Calculated properties

| compound | system | method | remark | result |
|---|---|---|---|---|
| gaseous NiCl2(NH3)⁺ | doublet, cation of: amminedichloronickel | ωB97X-D3(BJ) | a ground state's spin is unsure | r(Ni-Cl) (center to ligand) 2.156 angstrom; Ni–N separation 1.985 angstrom; angle subtended at Ni by two Cl atoms 75 deg; Cl–Ni–N angle 121 deg |
| wurtzite-type ZnO with lithium substituted on 8.33% and aluminum on 8.33% of the cation sites | stress-free, Zn40Li4Al4O48 SQS supercell, one configuration | r2SCAN | the same calculation in r2SCAN+rVV10 missed its lab check | optical dielectric constant normal to the c-axis 3.98; electronic dielectric constant along [0001] 4.04 |
| reaction TiH(g) + e⁻ → Ti⁺(g) + H⁻(g) + e⁻ | - | CCSD(T)//ωB97X-D3(BJ) | not checked against measurements | thermochemical threshold Eth(0 K) 8.47 eV |
| Bi-doped tetragonal (P42/nmc) ZrO2 with Bi on 18.8% of cation sites and compensating vacancies on 4.69% of O sites | stress-free, Zr26Bi6O61 SQS supercell, one configuration | HSE06 on r2SCAN+rVV10 geometries | not checked against measurements; a more distorted form of the stress-free polar phase is lower | shift of the highest occupied level from its position in the polar Pca2_1 phase, using anion alignment 0.13 eV; CBM relative to the polar Pca21 phase's CBM, anion-aligned 0.65 eV |
| free-standing rutile (P42/mnm) SnO2(001) slab with 3 cation layers | without adsorbed species | HSE06 on r2SCAN+rVV10 geometries | not checked against measurements; the k-mesh can miss a band edge | E_vac − E_VBM averaged over both surfaces 7.25 eV; χ (mean of both faces) 5.20 eV; theoretical E_gap (counting any surface states) 2.0 eV |
| MoO(OH)Cl bound to the (001) face of β-Mo2N terminated by both molybdenum and nitrogen | - | rev-vdW-DF2 | this method missed its lab check | formation energy w.r.t. Mo(s) + HCl(g) + H2O(g) + H2(g) -3.67 eV |
| Si–O bond-breaking reaction of HF with the titanium silicate cluster Si(OH)3-OTi(OH)3 in water | with 3 extra explicit water molecules and 1 M etchant, via an associative route | LC-ωPBE-D3(BJ)/SMD//B3LYP-D4 | this method missed its lab check; includes the metal's uptake of water; the metal may hold too few waters; forms with a further bridge, which can be much lower, were left out | reactant-complex free energy at 25 °C, referenced to the free reactants 13.3 kJ/mol; free energy of the Si–F bond-forming transition state TS1 relative to the isolated reactants at 25 °C 50.4 kJ/mol; Gibbs free energy of the first intermediate (adduct) relative to the separated reactants at 25 °C 25.7 kJ/mol; Gibbs energy ΔG of transition state 2 (transfer of hydrogen) relative to the infinitely separated reactants at 25 °C 43.4 kJ/mol; second-intermediate free energy referenced to the free reactants (adduct, 25 °C) 38.6 kJ/mol; relative Gibbs energy of TS3 (Si-O scission, 25 °C, separated reactants = 0) 46.4 kJ/mol |
| RuAl(110) slab, initially bare, with Cl surface coverage of 12.0 atoms per square nanometre | reaction HCl(g) → Cl(surface) + 1/2 H2(g), cell area 1.00 nm² | rev-vdW-DF2//r2SCAN+rVV10 | r2SCAN+rVV10 missed its lab check; a rebuilt layer, which a real surface needn't reach; r2SCAN+rVV10's magnetism here may be an artefact | mean ΔE_rxn from zero up to this coverage -1.04 eV |